First-principles data

1. rhombohedral Zn$_{2}$SnGeO$_{6}$ [R3], (0001) plane strained biaxially by +2%, remaining dimensions unchanged: DFT (PBE) average of the two in-plane principal stresses (tension taken as positive) 7.510 GPa
2. InTe, two-dimensional (2D) nanosheet: DFT (PBE) average in-plane Young's modulus Y$_{2D}$ 41.04 N/m
3. rhombohedral Li$_{2}$AgGe [R$\bar{3}$m], under 3 GPa: DFT (PBE) DOS near E$_{F}$ (about ±0.4 eV) 0.183 states/eV per atom
4. NiSb2O4 [P42/mbc]: DFT (PBE) (remark: not the ground state) magnetization M 0.29 μ_B/atom